First-principles data

When LiRhO2 (space group Fd-3m, cubic) (temperature: 300) is calculated with Boltzmann equation in PET-MAD, on a structure that the potential relaxed and DFT didn't, the average phonon linewidth-to-frequency ratio at 300 K from the Boltzmann transport equation with a machine-learned interatomic potential is 10.4 %.
We ran Boltzmann equation in PET-MAD, on a structure that the potential relaxed and DFT didn't on CsPdI3 (space group Ibam, orthorhombic) (temperature: 300) and found that its average phonon linewidth-to-frequency ratio at 300 K from the Boltzmann transport equation with a machine-learned interatomic potential is 24.4 %.
When CsKPd2Te4 (space group C2221, orthorhombic) (temperature: 300) is calculated with Boltzmann equation in PET-MAD, on a structure that the potential relaxed and DFT didn't, the average phonon linewidth-to-frequency ratio at 300 K from the Boltzmann transport equation with a machine-learned interatomic potential is 12.0 %.